Computed values

Formula & Symmetry & Case & Theory & Bulk modulus [GPa] & measured \\
\hline
ordered Zr$_{0.5}$Ti$_{0.5}$Ge & Pmn2$_1$, No. 31 & - & PET-OMat-S (machine-learned potential) & 123 & - \\
C11b tungsten silicide & - & - & LDA & 239 & bulk modulus 222 GPa \\
MnCoPt$_2$Pd$_2$Ni$_2$ & Pmmm, No. 47 & 1 + 1 superlattice & PET-OMat-S (machine-learned potential) & 165 & - \\
TaTiRu$_2$Rh$_2$Co$_2$ & Pmmm, No. 47 & 1 + 1 superlattice & SevenNet-0 (machine-learned potential) & 236 & - \\
CaH2 & Fm-3m & - & GGA-PBE & 43 & - \\
ordered AlSb$_{0.5}$As$_{0.5}$ & P-4m2, No. 115 & 1 + 1 superlattice & r²SCAN & 64 & - \\
BaAgBi & P6$_3$/mmc, No. 194 & - & r²SCAN & 39 & - \\
ordered CdSi$_{0.5}$Ge$_{0.5}$N$_2$ & P3m1, No. 156 & 1 + 1 superlattice & GGA-PBEsol & 139 & - \\
CoNiB$_2$ & Amm2, No. 38 & - & SevenNet-l3i5 (machine-learned potential) & 286 & - \\
Mn$_3$Fe$_3$Sn$_2$ & P-6m2, No. 187 & - & MACE-MPA-0 (machine-learned potential) & 73 & - \\
ordered Hf$_{0.5}$Zr$_{0.5}$Ge$_{0.5}$Si$_{0.5}$O$_4$ & P2, No. 3 & 2 + 2 superlattice & MACE-MPA-0 (machine-learned potential) & 217 & - \\
CoNiSi$_2$Ge$_2$ & P4/mmm, No. 123 & 2 + 2 superlattice & PET-OMat-S (machine-learned potential) & 135 & - \\